{"formula": "indium oxyfluoride", "sg": "#70", "xc": "r²SCAN", "pressure derivative of the band gap [meV/GPa]": 42.5, "computed ∂Eg/∂(ln V) [eV]": -6.73, "computed slope of the minimum direct gap vs. ln(V/V0) [eV]": -6.73, "bulk modulus (K) [GPa]": 158}
{"formula": "As2Mg2O5", "sg": "#2", "xc": "r²SCAN", "pressure derivative of the band gap [meV/GPa]": -53.1, "computed ∂Eg/∂(ln V) [eV]": 2.58, "computed slope of the minimum direct gap vs. ln(V/V0) [eV]": 3.44, "bulk modulus (K) [GPa]": 48.7}
{"formula": "O20Sn9Ti", "sg": "#12", "xc": "r²SCAN", "pressure derivative of the band gap [meV/GPa]": 50.7, "computed ∂Eg/∂(ln V) [eV]": -10.5, "bulk modulus (K) [GPa]": 206}
{"formula": "C6H7Cl2N", "sg": "#2", "xc": "r2SCAN+rVV10", "pressure derivative of the band gap [meV/GPa]": 11.6, "computed ∂Eg/∂(ln V) [eV]": -0.18, "computed slope of the minimum direct gap vs. ln(V/V0) [eV]": -0.32, "bulk modulus (K) [GPa]": 15.8}
{"formula": "As2MoO9Rb2", "sg": "#2", "xc": "r²SCAN", "pressure derivative of the band gap [meV/GPa]": 0.7, "computed ∂Eg/∂(ln V) [eV]": -0.02, "computed slope of the minimum direct gap vs. ln(V/V0) [eV]": -0.01, "bulk modulus (K) [GPa]": 24.8}
{"formula": "EuK2O8PW", "sg": "#73", "xc": "r²SCAN", "pressure derivative of the band gap [meV/GPa]": 26.9, "computed ∂Eg/∂(ln V) [eV]": -1.40, "computed slope of the minimum direct gap vs. ln(V/V0) [eV]": -1.33, "log-log slope of magnetic moment versus volume": 0.11, "bulk modulus (K) [GPa]": 52.3}
{"formula": "Ni7O21Sr9", "sg": "#167", "xc": "r2SCAN+U", "pressure derivative of the band gap [meV/GPa]": -7.3, "computed ∂Eg/∂(ln V) [eV]": 0.84, "computed slope of the minimum direct gap vs. ln(V/V0) [eV]": 0.62, "log-log slope of magnetic moment versus volume": 0.15, "bulk modulus (K) [GPa]": 115}
{"formula": "HfLa2O5", "sg": "#15", "xc": "r²SCAN", "pressure derivative of the band gap [meV/GPa]": 9.3, "computed ∂Eg/∂(ln V) [eV]": -1.35, "computed slope of the minimum direct gap vs. ln(V/V0) [eV]": -1.05, "bulk modulus (K) [GPa]": 145}
{"formula": "calcium indium sulfide", "sg": "#66", "xc": "r²SCAN", "pressure derivative of the band gap [meV/GPa]": 25.0, "computed ∂Eg/∂(ln V) [eV]": -0.96, "computed slope of the minimum direct gap vs. ln(V/V0) [eV]": -1.36, "bulk modulus (K) [GPa]": 38.3}
{"formula": "C8H24As6BiN2RbS12", "sg": "#148", "xc": "r2SCAN+rVV10", "pressure derivative of the band gap [meV/GPa]": 67.6, "computed ∂Eg/∂(ln V) [eV]": -1.09, "computed slope of the minimum direct gap vs. ln(V/V0) [eV]": -0.61, "bulk modulus (K) [GPa]": 16.2}
{"formula": "BrCrTe", "sg": "#156", "xc": "r2SCAN+rVV10", "pressure derivative of the band gap [meV/GPa]": -60.9, "computed ∂Eg/∂(ln V) [eV]": 1.36, "computed slope of the minimum direct gap vs. ln(V/V0) [eV]": 1.58, "log-log slope of magnetic moment versus volume": 0.21, "bulk modulus (K) [GPa]": 22.4}
{"formula": "IO6PbRb", "sg": "#182", "xc": "r²SCAN", "pressure derivative of the band gap [meV/GPa]": 45.6, "computed ∂Eg/∂(ln V) [eV]": -1.58, "computed slope of the minimum direct gap vs. ln(V/V0) [eV]": -1.96, "bulk modulus (K) [GPa]": 34.7}
{"formula": "Ge2S5Sr2", "sg": "#14", "xc": "r²SCAN", "pressure derivative of the band gap [meV/GPa]": 11.1, "computed ∂Eg/∂(ln V) [eV]": -0.41, "computed slope of the minimum direct gap vs. ln(V/V0) [eV]": -0.36, "bulk modulus (K) [GPa]": 36.8}
{"formula": "ordered Rb0.5Na3.5CoO3", "sg": "#12", "xc": "r2SCAN+U", "pressure derivative of the band gap [meV/GPa]": 45.8, "computed ∂Eg/∂(ln V) [eV]": -2.32, "computed slope of the minimum direct gap vs. ln(V/V0) [eV]": -2.29, "log-log slope of magnetic moment versus volume": 0.02, "bulk modulus (K) [GPa]": 50.6}
{"formula": "antiperovskite NSbSr3", "sg": "#221", "xc": "r2SCAN+rVV10", "pressure derivative of the band gap [meV/GPa]": -40.3, "computed ∂Eg/∂(ln V) [eV]": 2.09, "computed slope of the minimum direct gap vs. ln(V/V0) [eV]": 2.09, "bulk modulus (K) [GPa]": 51.9}
{"formula": "Ba4GaIr2O10", "sg": "#36", "xc": "r²SCAN", "pressure derivative of the band gap [meV/GPa]": 3.1, "computed ∂Eg/∂(ln V) [eV]": -0.32, "computed slope of the minimum direct gap vs. ln(V/V0) [eV]": -0.37, "log-log slope of magnetic moment versus volume": 0.32, "bulk modulus (K) [GPa]": 104}